Within r²SCAN + Landauer transport, the (213̄1) twin boundary in hcp ruthenium containing manganese impurities (solute in place of Ru, solute density per area 1.07 nm⁻²) (remark: this method missed its lab check on pure metals' clean boundaries; what a magnetic solute adds depends strongly on the functional; may not be converged) is found to have a ΔRA relative to the clean boundary of 0.036 fΩ m², a specific resistance of 0.803 fΩ m², a mean electron reflection probability of 54.9 % and a Landauer conductance divided by cross-sectional area of 0.6840 ×10¹⁵ S/m².
Within PBEsol + Landauer transport, B at the Σ19 (116)[1-10] symmetric tilt grain boundary in bcc W (interstitial, 1.62 solute atoms per nm²) (remark: the same calculation in r2SCAN missed its lab check on pure metals' clean boundaries; the functionals differ widely on the added resistance; may not be converged) is found to have a ΔRA relative to the clean boundary of -0.11 fΩ m², a specific resistance of 1.08 fΩ m², a mean electron reflection probability of 50.8 % and a Landauer conductance divided by cross-sectional area of 0.4722 ×10¹⁵ S/m².